Formula & Symmetry & Case & Functional & Remark & Result \\
\hline
monoclinic As2Se3 & P21/c & Ta on As's site, on the 4e site with 3 Se neighbours at a mean 2.42 Å & DD-RSH-CAM & this charge state isn't settled & d_min(Ta–Se), q = +2 2.36 angstrom; Δr(Ta) from the lattice site, q = +2 0.69 angstrom; d_min(Ta–Se), q = +1 2.41 angstrom; Δr(Ta) from the lattice site, q = +1 0.60 angstrom; d_min(Ta–Se), q = 0 2.31 angstrom; Δr(Ta) from the lattice site, q = 0 0.81 angstrom \\
Si–C bond-breaking reaction of Si(OH)3-CH2SiH3 (a cluster modeling SiC or SiCO) with HF2⁻ in water & - & 2 additional explicit water molecules, 1 M etchant, associative mechanism & r2SCAN-D4/SMD//B3LYP-D4 & this method missed its lab check; the change with temperature is unreliable & base-10 logarithm of the per-bond Eyring rate in s⁻¹ at 80 °C and an etchant concentration of 1 mol L⁻¹ -9.2 \\
dissociation of adsorbed SiClN(CH3)2 into adsorbed N(CH3)2 and SiCl on the Si-terminated CoSi2(111) surface & - & - & optB88-vdW//rev-vdW-DF2 & not checked against measurements & reaction energy with each species adsorbed separately 0.24 eV \\
non-crystalline In–Ga–Zn oxide with [In]:[Ga]:[Zn] = 3:1:2 & - & O atom (neighbours Zn at 1.98 Å (which has 4 O), In at 2.13 Å (6 O), In at 2.19 Å (6 O), In at 2.23 Å (5 O)), undefected host, quenched structure no. 2, broadening width 1 eV, energies corrected to reproduce the experimental peak in ZnO & LAK with a full core hole on r2SCAN geometries & not checked against measurements; a learned potential made the glass & maximum cross-section σ_max of the 1st of 4 O K-edge absorption peaks 0.81 Mb; O K-edge absorption cross section at the 2nd of 4 peaks 0.92 Mb; σ_abs at the 3rd of 4 O K-edge peaks 0.86 Mb; σ_abs at the 4th of 4 O K-edge maxima 0.85 Mb \\
atomic Ir adsorbed on Ir(111) precovered with 5.8 CO per nm² & - & surface cell area 1.03 nm² & rev-vdW-DF2 & this method missed its lab check on clean surfaces & formation energy relative to Ir(s) 2.00 eV; change in E_ads with respect to the pristine surface (positive = less strongly bound) 0.17 eV \\
amorphous In-Ga-O with In:Ga = 1:2 & - & O atom (bonded to 3 Ga; to 1 In and 3 Ga without the defect; 2.65 Å from the defect) at an O vacancy (charge 0; the missing O was bonded to 1 In and 3 Ga; nearest metals In at 1.8 Å, Ga at 1.9 Å, Ga at 2.3 Å, Ga at 2.3 Å and Ga at 3.2 Å) & DFT-r2SCAN & such values missed their lab check; a learned potential made the glass & NQCC C_Q for ¹⁷O 4.41 MHz; quadrupole asymmetry parameter η 0.53 \\
V_Si on the Si–Ta-terminated C40 TaSi2(11-20) surface & - & ideal bulk truncation, energetically most favorable termination & RPBE & not checked against measurements; its lowest form is Si vacancy plus Si on Ta's site plus Ta on Si's site; this ideal face wouldn't be stable in equilibrium & effective formation energy, measured from the perfectly stoichiometric bulk crystal at 300 °C 1.26 eV \\
partially Br-substituted Si(110):H (one H per top Si atom, 4.8 H nm⁻² exchanged for Br) & - & 1.25 nm² surface cell & HSE06//r2SCAN+rVV10 & r2SCAN+rVV10 missed its lab check on level shifts & shift of the vacuum level from the unmodified surface, relative to the potential deep in the slab 0.77 eV \\
an isolated pair of neutral Sb and Xe atoms & - & lowest electronic state found, head-on collision, by centre-of-mass energy & scalar-relativistic ωB97M-V & not checked against measurements & classical turning point at 1 eV 2.904 angstrom; classical turning point at 3 eV 2.359 angstrom; classical turning point at 10 eV 1.981 angstrom; classical turning point at 30 eV 1.659 angstrom; classical turning point at 100 eV 1.307 angstrom; classical turning point at 300 eV 1.021 angstrom \\
wurtzite Al0.67Sc0.33N doped with 8.33% Ga on the cation sites & - & (0001)-oriented film at 0% biaxial strain, single Al28Sc16Ga4N48 special quasirandom structure, lowest unconstrained polarization-switching path found for 48 formula units & DFT (LDA) & not checked against measurements & polarisation switching barrier 66.5 meV per formula unit \\
tetragonal (P42/nmc) Hf0.5Zr0.5O2 with Y on 12.5% of the cation sites and compensating vacancies on 3.12% of the O sites & - & clamped to the polar phase's (001) plane at +2% biaxial strain, in its own lowest orientation, one quasi-random Hf14Zr14Y4O62 cell & r2SCAN+rVV10 & the tetragonal cell is distorted, and is tetragonal only on average & mean Born charge of yttrium 3.93 e; mean Born charge of hafnium 5.16 e; mean Born charge of zirconium 5.26 e; mean Born charge of oxygen -2.61 e \\
amorphous form of InGaZnO4 & - & O atom (bonded to 1 In, 1 Ga and 2 Zn; 3.35 Å from the defect) at interstitial H (charge +1; as a hydroxyl; nearest metals Ga at 2.4 Å, Zn at 2.6 Å, Ga at 2.6 Å, Ga at 3.1 Å and Zn at 3.1 Å) & DFT-r2SCAN & not checked against measurements; a learned potential made the glass; without the cell's charged background, about 0.2 eV higher per unit of positive charge; with the core hole its sign may differ & initial-state O 1s core-level binding energy shift relative to the O average in the defect-free film 0.41 eV; initial-state O 1s core-level binding energy shift relative to the same atom in the defect-free structure 0.18 eV \\
wurtzite cadmium(II) selenide & #186 & cadmium-site iron & DFT-HSE06 & this method missed its lab check on levels & ZPL (e⁻ capture at q = +1) 1.22 eV; relaxation energy for electron capture in charge state +1 0.28 eV; ⟨ħω⟩ (e⁻ capture, initial q = +1) 23 meV; Huang–Rhys factor (lower bound) for electron capture in the +1 charge state 12.5; classical activation energy for non-radiative electron capture by a centre of charge +1 0.79 eV; photoluminescence peak energy for radiative recombination of a conduction-band electron with the defect in charge state +1 0.94 eV \\
gas-phase dissociation SnF4(NCMe) → SnF4 + MeCN & - & NCMe: acetonitrile & r2SCAN-D4//ωB97X-D3(BJ) & not checked against measurements & bond dissociation energy at 0 K 0.81 eV \\
Σ3 (110)/(114)[1-10] asymmetric tilt grain boundary in CsCl-type IrAl & - & - & DFT-r2SCAN & not checked against measurements & specific grain boundary energy 1.293 J m-2; V_xs/A 0.47 angstrom \\
NH3(ad) + O(ad) → NH2(ad) + OH(ad) on RhSi(011) (MnP prototype, Si termination, b < a < c) & - & - & harmonic transition-state theory on rev-vdW-DF2 & this method missed its lab check on barriers & log₁₀(k_−1/s⁻¹), reverse step, per site with θ = 1 for each reacting adsorbate, T = 300 °C 2.6 \\